Computed values

Crystal; Space group; System; Theory; Remark; E_form (E_F at midgap) [eV]
In2MoO10Te2; P21/c; missing In atom (V_In), Wyck. 4e, frac. coords 0.18 0.74 0.13, defect's lowest-energy growth limit; r²SCAN+rVV10 with HSE06 band edges; -; 2.93
Al2CuAgO4; P-6m2; missing O atom (V_O), Wyckoff position 2g (0, 0, 0.18), chemical potential limit giving the lowest defect formation energy; r²SCAN with HSE06 band edges; further charges may be stable; 3.87